[r2SCAN+rVV10] CF₃/CoSi₂(111) adsorption system, bare substrate with Si-Co-Si trilayer termination, non-dissociative adsorption, θ = 0.91 nm⁻² (remark: at best metastable, as a reacted form is lower in r2SCAN+rVV10): length of the shortest adsorbate-to-surface C-Si bond = 1.97 Å, largest change in C–F bond distance upon adsorption = 0.031 Å
[rev-vdW-DF2//r2SCAN+rVV10] AlEt3 adsorbed on a free monolayer of h-BN, coverage 0.74 per nm², intact (remark: not checked against measurements; counts from the monomer, though the vapour can be largely dimers): ΔE_ads (negative means binding) = -0.66 eV
[r2SCAN+rVV10] benzaldehyde adsorbed on bare Ru(0001), non-dissociative adsorption, θ = 0.99 nm⁻² (remark: this method missed its lab check): ΔE_ads (negative means binding) = -3.84 eV
[harmonic transition-state theory on RPBE//rev-vdW-DF2] scission of surface-bound Mo(CH₂CHCHCH₂)₃ into surface-bound Mo(CH₂CHCHCH₂)₂ and CH₂CHCHCH₂ on Mo(110) (remark: the barrier may be far too high, as the path may not begin at the reactant's lowest pose; no saddle, as the path falls straight to the products): log₁₀ of the forward rate constant k_f (s⁻¹) at 200 °C = 2.4, log₁₀ of the forward rate constant k_f (s⁻¹) at 300 °C = 4.1, log₁₀ of the forward rate constant k_f (s⁻¹) at 400 °C = 5.3, log10 of the reverse reaction rate per site in s⁻¹ at unit coverages and 300 °C = -4.9, base-10 logarithm of the reactive sticking coefficient at 300 °C = 0.0
[DFT-PBEsol] wurtzite AlN alloyed with Sc at 8.33% of the cation sites, (0001) film, +1% biaxial strain, one Al₄₄Sc₄N₄₈ SQS, single-domain (remark: not checked against measurements): second-order elastic constant C11 = 338 GPa, second-order elastic constant C12 = 128 GPa, second-order elastic constant C13 = 115 GPa, second-order elastic constant C33 = 275 GPa, second-order elastic constant C44 = 111 GPa
[RPBE//rev-vdW-DF2] elementary step CH₂C(O)CHC(CH₂)O* + O* → CH₂C(O)CHC(CH)O* + OH* on Rh(211): activation barrier with respect to the separately adsorbed reactants = 1.52 eV
[PBE0-D3(BJ)] gas-phase reaction TeH(iBu) → Te + isobutane: size of the imaginary frequency along the reaction coordinate at the transition state = 1015 cm-1, d(Te-H) of the breaking bond in the transition state = 1.721 Å, d(Te-C) of the breaking bond in the transition state = 2.443 Å, d(C-H) of the forming bond in the transition state = 1.443 Å
[B3LYP-D4/C-PCM] Ge-Si scission intermediate (SiGe model cluster: GeH₂(SiH₃)-SiH₃, etching species: OH⁻, solvent: water), 3 further explicit waters, etchant at 1 mol/L, direct path with no adduct; at this point: with the bond broken and a new group on the center: Ge–Si(leaving group) distance = 4.175 Å, d(Ge–O) of the new bond = 1.838 Å, ∠(new bond, bond to LG) = 49 deg